Computed values

[PBE+D3(BJ)] HfZrTiSe₆ [P312], two-dimensional (2D) nanosheet, 1-layer: E_form = -1.14 eV per atom
[DFT (PBE)] 1T-TaS₂ [P3̄m1] (remark: doubtful: it includes the strain energy of another functional's geometry): E_form = -1.02 eV per atom; vs lab value: TaS2 (hexagonal): formation enthalpy -354 kJ/mol (298 K)
[PET-OMat-S (machine-learned potential)] Pt₃AuAg [P1̄]: E_form = 0.02 eV per atom
[DFT (PBE)] Zn₈La₄C₄AsP₃ [I4mm]: E_form = -0.23 eV per atom
[DFT (PBE)] LiSbS₂ [C2/c] (remark: doubtful: it includes the strain energy of another functional's geometry): E_form = -0.67 eV per atom
[DFT (PBEsol)] Sn2SiGe5 [Ima2] (remark: doubtful: it includes the strain energy of another functional's geometry): E_form = 0.08 eV per atom
[DFT (PBE)] HgSbAsO₆ [P312]: E_form = -1.07 eV per atom
[rev-vdW-DF2] Mo₂SeTe₃ [Pmn2₁]: E_form = -0.32 eV per atom